AsCo$_3$Mn$_3$PSb (P$\bar{6}$) / DFT (LDA) (remark: doubtful: it includes the strain energy of another functional's geometry) / energy of mixing from Mn3Co3AsP2 and Mn3Co3AsSb2 in the P-62m structure: -13.75 meV/atom